Simulation summary

ScCo2Pt (P4mm) / DFT-r2SCAN / mean atomic volume: 14.4 Å^3/atom
NbAl$_{2}$O$_{5}$ (P6$_{3}$/mmc, no. 194) / DFT-r2SCAN / formation energy from the elements: -2.81 eV per atom
RuCa$_{2}$O$_{5}$ (P-1, no. 2) / DFT-r2SCAN / mean atomic volume: 12.4 Å^3/atom
GaBi$_{3}$Se$_{6}$ (P2$_{1}$/m, no. 11) / DFT-r2SCAN / net spin moment: 0.00 μB per atom
ZrNbFe2Ru2Sn2 (P-4m2) / r2SCAN+rVV10 / calculated electronic band gap: 0.00 eV
BiSnCdAgSr$_{2}$ (P3m1, no. 156) / r2SCAN+rVV10 / mean atomic volume: 28.7 Å^3/atom
Co$_{2}$GeTe$_{5}$ (Pnnm, no. 58) / r2SCAN+rVV10 / formation energy from the elements: -0.03 eV per atom
TiO(CO3) (P-1) / r2SCAN+rVV10 / formation energy from the elements: -2.35 eV per atom
Ba2SrAlN3 (P21/m), no spin / DFT-r2SCAN / mean atomic volume: 20.6 Å^3/atom
Mn$_{6}$Ti$_{3}$ZrSi$_{2}$(10-10) (P3m1, no. 156) / DFT-r2SCAN / surface energy σ: 2.10 J m⁻²
NiCu$_{2}$O$_{3}$ (Pmmn, no. 59) / r2SCAN+U / stabilization energy of the most stable spin configuration found, collinear or not, relative to the trial's own configuration: 0.0 meV per magnetic atom / non-collinear energy gain ΔE at fixed cell and atomic positions: 0.0 meV per magnetic atom / energy gain of noncollinear order over the lowest collinear state: 0.0 meV per magnetic atom / stabilisation energy of non-coplanar magnetic order with respect to the lowest-energy planar or collinear order: 0.0 meV per magnetic atom / ΔE = E(FM) − E(lowest order, noncollinear included): 81 meV per magnetic atom / net magnetization after relaxing the spin orientations: 0.00 T
FeTiB$_{2}$O$_{6}$ (P-31c, no. 163) / r2SCAN+U / formation energy from the elements: -2.62 eV per atom
MnSi$_{2}$Bi (P2/m, no. 10) / r2SCAN+rVV10 / formation energy from the elements: -0.09 eV per atom
VNi$_{2}$Te$_{2}$ (P4mm, no. 99) / DFT-r2SCAN / net spin moment: 0.28 μB per atom
Cu20Zn3Be7O40 (P3m1) / DFT-r2SCAN / net spin moment: 0.06 μB per atom
HfYGe$_{2}$N$_{5}$ (Pmc2$_{1}$, no. 26) / DFT-r2SCAN / formation energy from the elements: -0.90 eV per atom
AlLaSi$_{2}$ (P-3m1, no. 164) / DFT-r2SCAN / bulk modulus K: 79 GPa
Ti3Ni2Al (Fd-3m) / DFT-r2SCAN / maximum magnetic moment on an individual atom: 0.31 μ_B / μ$_{0M}$: 0.21 T / absolute value of the spin polarization at E$_{F}$: 47 % / energy by which FM order is favored over the best competing order: 10 meV per magnetic atom
WAl$_{2}$O$_{6}$ (Pbcn, no. 60) / DFT-r2SCAN / net spin moment: 0.00 μB per atom
TiFe$_{6}$Ni$_{5}$O$_{16}$ (P2/m, no. 10) / DFT-r2SCAN / net spin moment: 0.00 μB per atom
Zn$_{2}$Ni$_{4}$VTiSb$_{4}$ (P-42m, no. 111) / DFT-r2SCAN / G-modulus: 57 GPa / Young's modulus: 148 GPa
Al$_{4}$Fe$_{2}$Zn$_{3}$Te$_{12}$ (P1, no. 1) / r2SCAN+rVV10 / mean atomic volume: 30.0 Å^3/atom
Cr$_{6}$Ti$_{5}$MgGe$_{6}$(101) (Amm2, no. 38) / DFT-r2SCAN / surface energy σ: 1.63 J m⁻²
Ca2Ru2O7 (Fd-3m), (110) surface / DFT-r2SCAN / workfunction: 5.21 eV
Ta20B13 (I4/mcm), no spin / DFT-r2SCAN / formation energy from the elements: -0.70 eV per atom
Pd$_{5}$Cu$_{4}$Rb$_{6}$S$_{12}$ (C2/m, no. 12) / r2SCAN+rVV10 / maximum magnetic moment on an individual atom: 0.38 μ_B / μ$_{0M}$: 0.00 T / energy by which FM order is favored over the best competing order: -15 meV per magnetic atom
NiTcSi$_{2}$ (P4/mmm, no. 123) / DFT-r2SCAN / mean atomic volume: 12.0 Å^3/atom
RbBaLuSeO6 (F-43m) / DFT-r2SCAN / formation energy from the elements: -2.19 eV per atom
alpha-diboron trioxide / r2SCAN0 / formation energy from the elements: -2.60 eV per atom [expt.: formation enthalpy = -1272.8 kJ/mol (hexagonal, 298 K)]
V$_{3}$SrNSe$_{4}$ (Pm, no. 6) / DFT-r2SCAN / formation energy from the elements: -1.18 eV per atom
Sn$_{2}$Pb$_{2}$CaBa (R-3m, no. 166) / DFT-r2SCAN / crystal density: 6.51 g/cm^3 / E$_{compound}$ − E$_{competing}$ phases: 53 meV atom⁻¹ / atomization energy per atom: 3.26 eV per atom / density of states at the Fermi level: 0.04 per eV per atom
TiO(NO$_{3}$)$_{2}$ (titanium oxynitrate) (C2, no. 5) / r2SCAN+rVV10 / crystal density: 2.60 g/cm^3 / atomization energy per atom: 4.58 eV per atom